First-principles data

| formula | space group | method | result |
|---|---|---|---|
| Ag6Zn6Sn | No. 71 | DFT (r2SCAN) | unscreened plasma energy of free electrons 4.87 eV; least unscreened plasma energy over polarisations 4.58 eV; lowest plasmon 9.95 eV; plasmonic quality −ε1/ε2 at 633 nm 0.80; sunlight absorbed by an opaque piece 25 %; daylight through a 10 nm film 15 % |
| Cu2ZnGa | Pmmn | DFT (r2SCAN) | unscreened plasma energy of free electrons 8.34 eV; least unscreened plasma energy over polarisations 8.18 eV; lowest plasmon 14.56 eV; sunlight absorbed by an opaque piece 27 %; daylight through a 10 nm film 20 %; width of hyperbolic range 0.00 eV |
| SrPd3In2 | No. 194 | DFT (r2SCAN) | unscreened plasma energy of free electrons 5.58 eV; least unscreened plasma energy over polarisations 4.53 eV; lowest plasmon 10.66 eV; plasmonic quality −ε1/ε2 at 633 nm 0.62; sunlight absorbed by an opaque piece 32 %; daylight through a 10 nm film 45 % |
| Sr2Y2Bi2P | No. 139 | r2SCAN+rVV10 | unscreened plasma energy of free electrons 2.37 eV; least unscreened plasma energy over polarisations 1.01 eV; lowest plasmon 12.62 eV; sunlight absorbed by an opaque piece 64 %; daylight through a 10 nm film 41 %; width of hyperbolic range 0.00 eV |